First-principles data

Formula; Symmetry; Functional; Calculated band gap [eV]; experiment
K2TaNbO6; Fm-3m; HSE06@PBE; 3.67; KTa0.5Nb0.5O3 (alloy): band gap 3.6 eV